Simulation summary

ZnLiCsSe₂ (space group I4̄m2) / r2SCAN+D3(BJ) / hole mass (harmonic mean over directions) 0.624 m_e
ordered Mg₀.₅Zn₀.₅O (space group P4̄m2), -1% (001) biaxial strain / HSE06 / calculated band gap 3.43 eV [measured: Mg0.5Zn0.5O (alloy): band gap = 4.5 eV (film)]
Li4Cl3Br (space group Pm-3m), +2.4% biaxial strain in the (001) plane, other dimensions held / HSE06 / calculated smallest direct gap 7.013 eV / energy relative to the unstrained cell 4.241 meV/atom / mean in-plane stress, positive in tension 1.487 GPa
PdNb2Se6 (space group C2/m) / HSE06 (remark: doubtful: it includes the strain energy of another functional's geometry) / formation energy -0.83 eV/atom
ZrRuFePb (space group F-43m) / r2SCAN+rVV10 / volume 16.3 Å³/atom
zincblende InP (space group F4̄3m), -1.5% (110) biaxial strain / TM / calculated smallest direct gap 0.873 eV [measured: unstrained InP (sphalerite, F-43m): band gap = 1.35 eV (at Γ)]
AlTl₂KF₆ (space group Fm3̄m) / WC / calculated smallest direct gap 4.389 eV
InV₂N (space group R3̄m) / MACE-MPA-0 (machine-learned potential) / formation energy -0.62 eV/atom
Ta₂Ca₂O₇ (space group Fd3̄m), -4.5% axial strain along [111] at fixed cross-section / PBEsol / lowest optical phonon at the zone centre (negative if imaginary) 38.19 cm⁻¹ / mean electronic relative permittivity 4.976 / long-wavelength refractive index (mean over directions) 2.231 / birefringence (extraordinary less ordinary index) -0.024
Ti4FeNi (space group P4/mmm) / PBEsol (remark: without LO-TO splitting) / highest zone-center phonon 337 cm-1
ordered Mg₀.₅Cd₀.₂₅Zn₀.₂₅Te (space group P4̄m2), under an applied pressure of 6 GPa / r2SCAN / change in volume -10.86 %
SnH₄ (space group C2/c), under an applied pressure of 2 GPa / rVV10 (remark: without LO-TO splitting) / highest zone-center phonon 1889 cm-1